Q: What does r²SCAN+rVV10 give for a Bi dopant on a Te site (Bi_Te) in zinc-blende CdTe [F-43m]?
A: The distance between Bi and its nearest neighbor Cd in the 0 charge state is 2.80 Å and the Δr(Bi) from the lattice site, q = 0 is 0.08 Å.